DFT results

Within PBE0-D3(BJ)/SMD//B3LYP-D4, the cleavage of the Si–C bond in SiF3-CH(SiH3)2 (model cluster for SiC or SiCO) by aqueous F⁻ (3 additional explicit H₂O, etchant at 1 mol L⁻¹, associative reaction path) (remark: this method missed its lab check; the change with temperature is unreliable) is found to have a common logarithm of the transition-state theory (TST) rate per bond per second in 1 molar etchant at 80 °C of -4.1. the scission of the B–O bond in the borosilicate glass model cluster B(OH)2-OSi(OH)3 by aqueous OH⁻ (3 additional explicit H₂O, etchant at 1 mol L⁻¹, associative reaction path) was studied in ωB97M-V/C-PCM//B3LYP-D4 (remark: this method missed its lab check; the change with temperature is unreliable), where its common logarithm of the transition-state theory (TST) rate per bond per second in 1 molar etchant at 80 °C equals 5.8. the aqueous oxidation of the Si-H bond of SiH2(SiH3)-H (a cluster model of silicon) by H2O2 (3 further explicit waters, etchant at 1 mol/L, one-step oxidation) was studied in LC-ωPBE-D3(BJ)/SMD//B3LYP-D4 (remark: this method missed its lab check; the change with temperature is unreliable), where its common logarithm of the transition-state theory (TST) rate per bond per second in 1 molar etchant at 80 °C equals -12.7. Within PBE0-D3(BJ)/SMD//B3LYP-D4, the silicon nitride wet-etch step in which water, aided by HF, cleaves the Si-N bond of the model cluster Si(NHSiH3)2(OH)-NHSiH3 in aqueous solution (3 additional explicit H₂O, etchant at 1 mol L⁻¹, associative reaction path) (remark: this method missed its lab check; the change with temperature is unreliable; ωB97M-V's Si-N barriers are far below those from measured etch rates) is found to have a common logarithm of the transition-state theory (TST) rate per bond per second in 1 molar etchant at 80 °C of 1.2.